First-principles data

formula & space group & functional & bandgap calculated with spin–orbit coupling (SOC) [eV] \\
\hline
Al5Cd2LiTe10 & C2, #5 & HSE06 hybrid DFT & 2.32 \\